Computed values

Q: What does BEEF-vdW give for orthorhombic Ca2O3S3Ti2 (space group Fmm2, orthorhombic) (remark: doubtful)?
A: The electron band mass is 0.61 m₀.

Q: What does GGA-PBEsol give for CdZnGe2As4 (space group I-4)?
A: The arithmetic mean of the Voigt and Reuss shear moduli is 33.32 GPa, the polycrystalline Young's modulus (Hill) is 85.15 GPa, the elastic stiffness c11 is 94.86 GPa, the elastic stiffness c12 is 48.40 GPa, the elastic stiffness c13 is 49.39 GPa and the elastic stiffness c33 is 90.78 GPa.